DFT results

- Co1 Cs1 H6 Zn1 (P312): r2SCAN elastic Debye temperature 304.7 K